Computed values

According to vdW-DF-cx, the magnesium molybdenum oxide Mg₂Mo₃O₈ [P6₃mc, #186] (remark: doubtful: the cells may differ in a second way, such as a distortion that only some of them made, so their differences needn't come from the stated change) has a calculated Eg (direct) of 0.868 eV. At the RS-DDH level, Ge2CN4 [Aea2] (on the lattice of Si2CN4) shows a calculated Eg (direct) of 6.317 eV. According to GGA-PBEsol, Si₇C [I4̄2m, #121] (external pressure of 7.5 GPa) has a calculated Eg (direct) of 0.156 eV. According to DD-PBE0, ZnBiAsSe [R3m] has a calculated Eg (direct) of 0.690 eV. According to evGW0@r²SCAN, CaClI [C2/m] (-1.5% uniaxial strain along [001]) has a calculated Eg (direct) of 7.018 eV. According to PBEsol+D3(BJ), GeF₄ [I4̄3m, #217] (external pressure of 1 GPa) has a calculated Eg (direct) of 5.064 eV. At the mTASK level, MgSn₂S₂Se [Immm, #71] shows a calculated Eg (direct) of 1.445 eV. At the HSE level, GaAlAsSb [P3m1, #156] (external pressure of 4 GPa) shows a calculated Eg (direct) of 1.068 eV.